First-principles data

With r2SCAN+rVV10, we obtain for PbICl (Pnma) a hole effective mass along the c axis of 1.4 mₑ, a hole effective mass along b of 1.4 mₑ and a mh* (∥ a) of 3.3 mₑ.
Calculations on trigonal YAlIrO₆ (P3̄1c, #163) with HSE yield a calculated VBM–CBM gap of 1.77 eV.
With r²SCAN, we obtain for rhombohedral Na₂Pt₃Ga (R3̄m, #166) a ⟨ε2^inter⟩ (800–2500 nm) of 25.
With r2SCAN+rVV10 shifted to the HSE06 gap, we obtain for triclinic C₆H₈CaN₂O₈S₂ (P1̄, #2) a direct absorption onset at α = 1 μm⁻¹ of 3.56 eV, a calculated absorption onset energy minus bandgap of 0.02 eV, a direct absorption onset at α = 10 μm⁻¹ of 3.64 eV, an absorption coefficient at 589 nm from direct transitions of 0.00 per μm and an ideal solar conversion efficiency of a 0.5 micron thick PV cell without phonon-assisted absorption of 1.0 %.
Calculations on monoclinic AgAuTe₂Se₂ (P2/c, #13) with r2SCAN+rVV10 yield a C46 of -7.4 GPa.
Calculations on tetragonal VH₂ (I4/mmm, #139) with r²SCAN yield an ε″ (interband, 0.5 eV) of 2.7, an ε″ (interband, 0.75 eV) of 3.0, an ε″ (interband, 1 eV) of 2.4, an ε″ (interband, 1.25 eV) of 5.6, an ε″ (interband, 1.5 eV) of 16 and an ε″ (interband, 2 eV) of 21.
With r²SCAN, we obtain for tetragonal SrPt₂Ga₂ (P4/nmm, #129) a real permittivity ε′ at 633 nm of -9.4 and an Im(ε) at 633 nm of 15.
With r²SCAN, we obtain for tetragonal Sc₄Sb₂N (I4/mmm, #139) a magnitude of the Sc spin magnetic moment with spin-orbit coupling of 0.17 μ_B and a net spin magnetisation including spin-orbit coupling of 1.41 μB per formula unit.
Calculations on hexagonal RhZn₂Ga (P6₃/mmc, #194) with r²SCAN yield a real permittivity ε′ at 633 nm of -3.3 and an Im(ε) at 633 nm of 10.
With r²SCAN, we obtain for hexagonal Cs₂I₃O₈(IO₃) (P6₃, #173) an E_above_hull of 0.0 meV atom⁻¹, an atomisation energy per atom of 2.92 eV/atom, a theoretical density of 4.91 g/cm^3 and a formation energy E_f calculated with spin–orbit coupling (SOC) of -0.695 eV/atom.
Calculations on trigonal K₃NaCr₂Br₉ (P3̄m1, #164) with r2SCAN+U+rVV10 yield a magnetization of 0.19 T.
Calculations on monoclinic C₇H₅NO₃S (P2₁/c, #14) with r2SCAN+rVV10 shifted to the HSE06 gap yield a direct absorption onset at α = 1 μm⁻¹ of 4.67 eV, a calculated absorption onset energy minus bandgap of 0.06 eV, a direct absorption onset at α = 10 μm⁻¹ of 4.74 eV, an absorption coefficient at 589 nm from direct transitions of 0.00 per μm and an ideal solar conversion efficiency of a 0.5 micron thick PV cell without phonon-assisted absorption of 0.0 %.